| compound | symmetry | theory | remark | electron effective mass [m_e] |
|---|---|---|---|---|
| Cd$_4$SSe$_2$Te | I$\bar{4}$, tetragonal | PBEsol | - | 0.06 |
| ZnAgLiSiSe$_4$ | I$\bar{4}$, tetragonal | HISS+SOC | - | 0.21 |
| dolomite-type MgSrC$_2$O$_6$ | - | r2SCAN | - | 1.43 |
| Mg$_4$STe$_3$ | P3m1, trigonal | HSE06 | - | 0.25 |
| KLiSO4 | F-43m | PBEsol | - | 0.64 |
| Au$_3$K$_2$RbCs$_3$Cl$_3$ | Cm, monoclinic | SCAN+rVV10 | - | 0.45 |
| RbBa2TaO5 | Immm | PBEsol | doubtful | 1.53 |
| CaTlSeBr | R3m | r2SCAN | - | 1.16 |
| In$_2$Zn$_2$O$_5$ | R3m, rhombohedral | r2SCAN | - | 0.19 |
| Zn$_5$S$_2$Te$_3$ | Imm2, orthorhombic | PBEsol | - | 0.11 |
| TiCd$_6$O$_8$ | Fm$\bar{3}$m, cubic | MS0 | - | 0.21 |
| Mg$_2$Sb$_2$SeS$_3$I$_2$ | Cm, monoclinic | PBEsol | - | 0.32 |
| SnCdO$_3$ | R3c, rhombohedral | WC | - | 0.13 |
| Zn$_3$CdSe$_3$Te | Pmm2, orthorhombic | LDA | - | 0.07 |
| LiTaOsSi | F-43m | MS2 | - | 0.32 |
| HfBi$_2$CaO$_6$ | R3, rhombohedral | r2SCAN | - | 0.84 |
| SrBaLi$_2$Sb$_2$ | P$\bar{3}$m1, trigonal | AM05 | - | 0.35 |
| BaSr3Br4I4 | I4mm | r2SCAN | - | 0.49 |
| ScSeCl | F$\bar{4}$3m, cubic | r2SCAN | doubtful | 1.36 |
| HfGeO$_4$ | I$\bar{4}$m2, tetragonal | r2SCAN | - | 0.51 |
| Cd$_2$Si$_2$As$_3$N | C2, monoclinic | HISS | - | 0.17 |
| MgBa$_2$S$_2$Br$_2$ | I4/mmm, tetragonal | r2SCAN | - | 0.76 |
| Al$_2$SrSe$_4$ | P4/nbm, tetragonal | r2SCAN | - | 0.42 |
| Si$_2$SeO$_3$ | C2, monoclinic | PBEsol | - | 0.43 |
| RbNaZn2P2 | P-3m1 | TASK | - | 0.53 |
| Rb$_2$PBr$_5$ | I4mm, tetragonal | r2SCAN | - | 0.63 |
| InPO$_4$ | I4$_1$/amd, tetragonal | PBEsol | - | 0.34 |
| AgCuZnGeSe4 | I-4 | r2SCAN | - | 0.06 |
| Cd3HgS3Te | Pmm2 | r2SCAN | - | 0.08 |
| SnMgBeSiP$_4$ | I$\bar{4}$, tetragonal | PBEsol+D3(BJ) | - | 0.31 |
| Hf3S4Se2 | P3m1 | SOGGA11 | - | 0.57 |
| ZrSe$_2$Br$_2$ | C2/m, monoclinic | MS-PBEl | doubtful | 1.09 |